First-principles data

Crystal; Space group; System; Theory; Remark; Result
TeS2; C2; -; rVV10; doubtful: the cell and its end members may not have kept one structure; mixing energy relative to S and Te in the P3221 structure 12.82 meV per atom
Ru5Co; R32; (10-10) surface, 4.0 Å film; r²SCAN; -; total magnetic moment per atom 0.67 μ_B/atom
Ti-W-Ga compound Ti2WGa2; P4/mbm; -; TPSS; doubtful: it includes the strain energy of another functional's geometry; ΔE_f -0.34 eV per atom
Fe-Co compound FeCo8; I4/mmm; -; GGA-PBEsol; -; bulk modulus K 239 GPa